{"formula": "LaHfNO2", "sg": "No. 24", "case": "at 2.5 GPa", "xc": "PET-OMat-S+D3(BJ) (machine-learned potential)", "volume [Å³/atom]": 14}
{"formula": "TaPt3", "sg": "No. 221", "xc": "RPA@r²SCAN", "formation energy [eV/atom]": -0.6}
{"formula": "C16H2Br2F10N4", "sg": "No. 2", "case": "at 2 GPa", "xc": "r²SCAN+D4", "remark": "doubtful", "electron effective mass [m_e]": 5.02}
{"formula": "MnAg4Sn", "sg": "No. 160", "xc": "r2SCAN", "volume [Å³/atom]": 19}
{"formula": "SiTe", "sg": "Cmc21", "case": "started as Cmc21", "xc": "vdW-DF", "shear modulus (Hill average) [GPa]": 16.52, "Young's modulus (Hill average) [GPa]": 41.94, "Poisson's ratio (Hill average)": 0.269}
{"formula": "ordered LiMg0.5Cd0.5Bi", "sg": "No. 115", "xc": "r2SCAN", "computed smallest direct gap [eV]": 0.254}
{"formula": "In2Si2O7", "sg": "No. 227", "case": "+2% biaxial strain in the (001) plane", "xc": "PBEsol", "electron effective mass [m_e]": 0.26}
{"formula": "HfNbSnS6", "sg": "P-31c", "xc": "SCAN+rVV10", "density of states within about 0.4 eV of the Fermi level [states/eV per atom]": 0.231}
{"formula": "NbCo2", "sg": "No. 194", "case": "+1.6% biaxial strain in the (0001) plane", "xc": "HISS", "computed band gap [eV]": 0.0, "expt.": "unstrained NbCo2 (MgCu2 type, Fd-3m): band gap = 0 eV (a metal, no gap)"}
{"formula": "Cd4Ag4Bi3Sb", "sg": "No. 107", "case": "on the lattice of Mg4Ag4Bi3Sb", "xc": "optB86b-vdW", "computed band gap [eV]": 0.0}
{"formula": "chalcopyrite AgAlTe2", "xc": "LDA", "shear modulus (Hill average) [GPa]": 18.37, "Young's modulus (Hill average) [GPa]": 49.85, "elastic constant C11 [GPa]": 75.08, "elastic constant C12 [GPa]": 50.67, "elastic constant C13 [GPa]": 50.44}
{"formula": "Pt2Au", "sg": "No. 227", "case": "on the lattice of Pt2Cu", "xc": "HSE06", "computed band gap [eV]": 0.0}
{"formula": "ordered In0.375Al0.625As0.375Sb0.625", "sg": "No. 160", "xc": "PBEsol", "formation energy [eV/atom]": -0.1}
{"formula": "FeGa4Al", "sg": "No. 140", "case": "+2% uniaxial strain along [110]", "xc": "PBEsol", "lattice constant a [Å]": 6.253, "lattice constant c [Å]": 9.455, "density [g/cm³]": 6.501, "mean distance to the nearest neighbour [Å]": 2.495, "shortest distance from Al to its first shell of neighbours [Å]": 2.364, "longest distance from Al to its first shell of neighbours [Å]": 2.364}
{"formula": "Ti6Fe2Co3Ir", "sg": "I4mm", "case": "-3% biaxial strain in the (110) plane", "xc": "r2SCAN", "remark": "doubtful", "volume [Å³/atom]": 13}
{"formula": "KScSSe", "sg": "No. 160", "xc": "SCAN+rVV10", "computed band gap [eV]": 1.8}
{"formula": "MnFe3Si4", "sg": "No. 146", "case": "-1.6% biaxial strain in the (0001) plane", "xc": "PBEsol", "remark": "doubtful", "energy relative to the unstrained cell [meV/atom]": 9.428}
{"formula": "Ga2P2SnO8", "sg": "No. 147", "xc": "r²SCAN+rVV10", "formation energy [eV/atom]": -1.9}
{"formula": "Ca3AlN3", "sg": "Cmcm", "xc": "SevenNet-l3i5 (machine-learned potential)", "remark": "without LO-TO splitting", "highest zone-center phonon [cm-1]": 731}
{"formula": "ordered FeSn0.8Si0.2", "sg": "No. 123", "xc": "PBEsol", "density [g/cm³]": 9.427, "mean distance to the nearest neighbour [Å]": 2.590, "lattice constant a [Å]": 2.989, "lattice constant c [Å]": 15.42, "mean distance from the Sn site to its first shell of neighbours [Å]": 2.752}
{"formula": "CaGeTe2", "sg": "No. 123", "xc": "HSE06", "computed band gap [eV]": 1.1}
{"formula": "CdSb2", "sg": "No. 98", "xc": "PET-MAD-S 1.6 (machine-learned potential)", "remark": "without LO-TO splitting", "highest zone-center phonon [cm-1]": 177}
{"formula": "InSe", "sg": "No. 12", "xc": "rVV10", "remark": "doubtful: it relaxed to a cell whose proportions differ from the given one's by over 8%", "electron effective mass [m_e]": 0.21, "expt.": "InSe (phase not stated): electron mass = 0.143 m_e"}
{"formula": "Lu6Se5", "sg": "No. 12", "xc": "PBEsol", "formation energy [eV/atom]": -1.5}